DFT results

formula  symmetry  case  functional  remark  energy of formation [eV per atom]
NbSeSH  P3m1  (3+3) SL  r²SCAN+D3(BJ)  -  -0.96
TaRuCoAl  F-43m  -  MACE-MPA-0 (machine-learned potential)  -  -0.55
MoWPt<sub>2</sub>Pd<sub>2</sub>  Pmm2  (2+2) SL  r2SCAN meta-GGA  -  -0.24
LiPd<sub>4</sub>In  F-43m  -  DFT (PBEsol)  -  -0.26
MgGeSb2  I-42d  -  DFT (PBEsol)  -  -0.03
Mg<sub>2</sub>NiAl  P6<sub>3</sub>/mmc  -  r²SCAN-L  doubtful: it includes the strain energy of another functional's geometry  -0.24
LaNiCu<sub>2</sub>  R3m  -  PET-OMat-S (machine-learned potential)  -  -0.22
Ba2Sr2AgAuO4F2  C2/m  4 + 4 superlattice  DFT (PBEsol)  -  -2.34